First-principles data

When the (Si_{Al}–B_{Al}) defect complex in 2H-AlN (C1 geometry, q = +1) is calculated with r²SCAN, the ⟨d(B–N)⟩ over 3 N neighbors of the defect B is 1.555 Å, the ⟨d(Si–N)⟩ over 2 N neighbors of the defect Si is 1.752 Å and the net μ_spin is 0 μB.